Co6NbTa [P-6m2, No. 187] (+3.6% axial strain along [1-100] at fixed cross-section) was studied in DFT (PBEsol), where its average nearest-neighbor distance equals 2.466 Å, its minimum first-shell distance around Nb equals 2.552 Å and its distance from Nb to its farthest first-shell neighbor equals 2.624 Å. α-NaH2N [Fddd] (+4.5% uniaxial strain along [001]) was studied in PBEsol+D3(BJ) (remark: doubtful: it relaxed to a cell whose proportions differ from the given one's by over 8%), where its electron effective mass equals 0.40 m₀. CsKH6SnO6 [R3, No. 146] (under biaxial strain of +3% in the (0001) plane, other dimensions fixed) was studied in r2SCAN meta-GGA, where its electron effective mass equals 0.43 m₀. GeSi3O8 [P2/m, No. 10] was studied in rev-vdW-DF2, where its hole effective mass mh* harmonically averaged over directions equals 1.299 m₀. Within PBE+U, Cr2Ti7Li2O19 [C2/m, No. 12] is found to have a volume per atom of 11.8 Å^3/atom. Within DFT (PBE), Hf3Ge [Pm-3n, No. 223] (at the lattice parameters of Nb3Ge) is found to have a Poisson's ratio (Voigt–Reuss–Hill average) of 0.340, a polycrystalline longitudinal sound velocity of 4.531 km s⁻¹, a speed of sound (shear waves, polycrystal) of 2.233 km s⁻¹ and a Debye temperature from elastic constants of 289.1 K. Within DFT (PBEsol), PdNiGe2 [Pmn2_1, No. 31] (under biaxial strain of -3% in the (001) plane) is found to have a DOS near EF (about ±0.2 eV) of 0.334 states/eV per atom, an elastic strain energy of 18.72 meV per atom and a mean in-plane stress (negative in compression) of -6.797 GPa. Ga3Sb2P5 [R3m, No. 160] was studied in DFT (PBE), where its formation energy per atom equals -0.14 eV/atom. Li2Ag2OI2 [I4/mmm, No. 139] was studied in mBJ, where its theoretical minimum vertical band gap equals 3.053 eV. Within DFT (PBEsol), InSc3YN5 [I4mm, No. 107] (remark: doubtful: the gap is so narrow that the bands may be crossed or inverted) is found to have a theoretical electronic band gap of 0.09 eV. Ga3YO6 [R3, No. 146] was studied in MACE-MPA-0+D3(BJ) (machine-learned potential), where its volume per atom equals 10.9 Å^3/atom. GaAlN2 [P3m1, No. 156] was studied in DFT (PBEsol), where its electron effective mass equals 0.23 m₀.